DFT results

At the r²SCAN molecular dynamics level, the recoil ejection of SiH from the surface of H-terminated 4H-SiC(0001) with one H bonded to every topmost Si (kick 25° from the outward normal at a random open azimuth to the group SiH as a whole, which has 3 Si-C bonds to the surface and whose Si lies 1.49 Å below the highest atom, 0.98 nm² cell at 0 K, one trajectory after a recoil of 14.91 eV) shows a pull-back force on SiH at 6.51 fs of 6.40 eV/Å, a pull-back force on SiH at 12.6 fs of 7.37 eV/Å, a pull-back force on SiH at 21.88 fs of 4.38 eV/Å, a pull-back force on SiH at 32.69 fs of 1.81 eV/Å, a pull-back force on SiH at 47.35 fs of 1.33 eV/Å and a pull-back force on SiH at 64.85 fs of 0.28 eV/Å.